Task: estimate the r²SCAN+rVV10 result for BF₃ on the bare platinum (111) surface (coverage 0.94 × 10¹⁴ cm⁻², molecular state).
Answer: nearest nonbonded approach of adsorbate F to surface Pt 3.14 Å and largest B-F bond length change, adsorbed minus free molecule 0.004 Å